DFT results

compound  case  functional  remark  result
2H-AlN  complex formed by Sc on the Al site and Zr on the Al site, charge -1, spin 1, about Cs symmetry, nucleus: Sc with 4 N at 2.07 to 2.13 Å, part of the defect, 2.79 Å from the atom with the most spin  DD-PBE0 on HSE06 geometries  not checked against measurements  nuclear quadrupole coupling constant of ⁴⁵Sc -13.9 MHz
clean, distorted cubic TaN(100) surface  N atom (bonded to 2 C and Sn; N-C 1.45 Å, N-Sn 2.07 Å) of intact adsorbed Sn(NMe2)4, at a coverage of 0.65/nm²  r2SCAN ΔSCF on r2SCAN+rVV10 geometries  its lab check passed, but had no case like this; the thin slab distorts; the surface is metastable, as it has a lower form; the slab is probably too thin, so it may be 0.4 eV off; at best metastable, as a reacted form is lower; the hole is probably overscreened in this small cell; a charge-transfer final state, so the main line may lie higher  N 1s binding energy (referenced to the Fermi level, calibrated to one measured line) 398.89 eV; nitrogen 1s core-electron binding energy shift (ΔCEBE) from the same level in the substrate 0.46 eV; final-state term of ΔE<sub>B</sub>(N 1s) relative to the substrate peak 1.50 eV
hydrogen interstitial defect in amorphous In-Ga-Zn oxide of metal composition In:Ga:Zn = 1:1:2  mean across samples, E<sub>F</sub> at CBM, reservoir ½H<sub>2</sub>  HSE06 hybrid DFT  a learned potential made the glass; the activation energy is too high, to judge by measurements  formation energy of the most stable site plus percolation barrier for migration, charge +1 0.24 eV
Si(OEt)4 adsorbed on bare Cu2O(111)  non-dissociative adsorption, θ = 0.81 nm⁻²  r2SCAN+rVV10  -  surface preparation energy (distortion to the adsorption geometry) 1.21 eV; distortion energy of the adsorbate, E<sub>dist</sub>,ads 3.85 eV; adsorbate-surface interaction energy E<sub>int</sub> at the adsorbed geometry -7.30 eV; nonlocal dispersion component of E<sub>ads</sub> -1.01 eV